Simulation summary

compound  system  theory  remark  log10(k_rev/s⁻¹) at 400 °C
bare W(110) surface  reaction MoCl5 → MoCl4* + Cl* at a full inhibitor layer of 2,2,6,6-tetramethyl-3,5-heptanedione (enol) (bound by Hthd → C11H19O2* + ½ H2; 1.3 per nm²), less one molecule per cell,, supercell area 1.48 nm², p_gas = 10 Pa  transition-state theory on r2SCAN+rVV10  not checked against measurements; an unconfirmed saddle; other bonds change too; with estimated vibrations  6.2